{"compound": "As45S34Se21 glass", "method": "r²SCAN with HSE06's shift", "remark": "a learned potential made the glass; this method failed a lab check: Tauc gap, between like materials", "computed Tauc gap [eV]": 1.743}
{"compound": "TiO2-SiO2-GeO2 glass (molar ratio 38:34:28)", "method": "r²SCAN with HSE06's shift", "remark": "a learned potential made the glass", "computed Tauc gap [eV]": 4.767, "n at 633 nm": 1.790}
{"compound": "Hf0.58Al0.42O0.84N0.63 glass", "method": "r²SCAN with HSE06's shift", "remark": "a learned potential made the glass", "computed Tauc gap [eV]": 3.632, "n at 633 nm": 2.239}
{"compound": "Ta2O5-MgO glass (molar ratio 43.9:56.1)", "method": "r²SCAN with HSE06's shift", "remark": "a learned potential made the glass", "computed Tauc gap [eV]": 4.875, "n at 633 nm": 1.995}